InGaZnO4 with an amorphous structure, O atom (bonded to 1 In, 1 Ga and 2 Zn; 2.79 Å from the defect) at an O vacancy holding one H (charge +1; as H on metal; the missing O was bonded to 1 In and 2 Ga; nearest metals Ga at 1.9 Å, Ga at 2.1 Å, In at 2.3 Å, Zn at 2.8 Å and Zn at 3.1 Å) | HSE06 on r2SCAN geometries (remark: such values missed their lab check; a learned potential made the glass; includes a lasting rearrangement of the glass) | ¹⁷O quadrupolar coupling constant C_Q: -2.15 MHz